Computed values

crystal  symmetry  system  theory  remark  result
chalcopyrite MgSiN2  I-42d  +4.5% uniaxial strain along [110]  r²SCAN  -  strain energy 12.42 meV per atom; uniaxial tensile stress (negative in compression) 8.349 GPa
wurtzite GaP  P6₃mc  (10-10)-plane biaxial strain: +2.4%  GFN1-xTB (tight binding)  -  strain energy 11.10 meV per atom; average in-plane stress (tensile positive) 3.175 GPa
HP-Bi₂O₃  P31c  (10-10)-plane biaxial strain: -1.6%  LDA  -  strain energy 3.198 meV per atom; average in-plane stress (tensile positive) -2.198 GPa
Cs₂Sn₂Cl₅I  Amm2  +2% biaxial strain in (001), no Poisson relaxation  r²SCAN  -  strain energy 4.614 meV per atom; average in-plane stress (tensile positive) 0.924 GPa
LaCr₂Si₂C  P4/mmm  ε = +1% along [001], all other strain components zero  SevenNet-0 (machine-learned potential)  -  strain energy 0.897 meV per atom; uniaxial tensile stress (negative in compression) 1.945 GPa
SiC  P-6m2  -1% [11-20] uniaxial strain  LDA  -  strain energy 2.020 meV per atom; uniaxial tensile stress (negative in compression) -4.896 GPa
double perovskite Ba₂ZnWO₆  -  (110)-plane biaxial strain: +2.4%  PET-OMAD-S (machine-learned potential)  -  strain energy 11.22 meV per atom; average in-plane stress (tensile positive) 5.445 GPa
SiGe  R-3m  +3% biaxial strain in (11-20), no Poisson relaxation  Tersoff (force field)  -  strain energy 23.62 meV per atom; average in-plane stress (tensile positive) 5.551 GPa
Ti2SiC  P4/mmm  -0.5% uniaxial strain along [100]  SevenNet-l3i5 (machine-learned potential)  -  strain energy 0.139 meV per atom; uniaxial tensile stress (negative in compression) -0.651 GPa
CsK₃AuCl₃  Pm-3m  (111)-plane biaxial strain: +3%  SCAN+rVV10  -  strain energy 3.210 meV per atom; average in-plane stress (tensile positive) 0.515 GPa
CO₂  C2  (001)-plane biaxial strain: -2%  PBEsol  -  strain energy 6.754 meV per atom; average in-plane stress (tensile positive) -5.998 GPa
vulcanite CuTe  -  (001)-plane biaxial strain: +4.5%  r²SCAN+rVV10  doubtful  strain energy 20.36 meV per atom
β-Si₃N₄  P6₃/m  -0.75% [11-20] uniaxial strain  MS1  -  strain energy 0.798 meV per atom; uniaxial tensile stress (negative in compression) -2.479 GPa
HgZn₃SeTe₃  Pmm2  applied [100]–[010] shear of +3.38%  Stillinger-Weber (force field)  -  strain energy 1.676 meV per atom; shearing stress (τ) 0.567 GPa
Sr₃V₂O₈  R-3m  (10-10)-plane biaxial strain: -3%  r²SCAN+SOC  -  strain energy 15.92 meV per atom; average in-plane stress (tensile positive) -6.246 GPa
YTlSe₂  P6₃/mmc  (0001)-plane biaxial strain: +1%  r²SCAN  -  strain energy 1.476 meV per atom; average in-plane stress (tensile positive) 0.802 GPa